Computed values

Compound; Space group; Case; Theory; Remark; Result
HfMn₄Ga; F-43m; Cᵢ⁰ defect, 24-atom cell; r2SCAN+rVV10; doubtful; "DOS within ~0.4 eV of EF 0.904 states/eV per atom; DOS spin polarization near EF -0.73 %; net magnetic moment of the simulation cell (spin only) 24.52 μB; largest single-site spin moment (m_max) 2.843 μB"
Y₃Al (111) surface; Pm-3m; 10.9 Å film; DFT-r2SCAN; -; work function 3.48 eV